DFT results

| compound | space group | functional | result |
|---|---|---|---|
| KCu2(SO4)2(OH)2 | C2/m | r2SCAN shifted to the HSE06 gap | theoretical onset–gap separation (E_onset − E_gap) 0.09 eV |
| CsCoUS3 | Cmcm | r2SCAN+rVV10 | Co 3d partial density of states at the Fermi level per eV per Co atom 0.17; U 6d partial density of states at the Fermi level per eV per U atom 0.12; U 5f partial density of states at the Fermi level per eV per U atom 1.10; S 3p partial density of states at the Fermi level per eV per S atom 0.042 |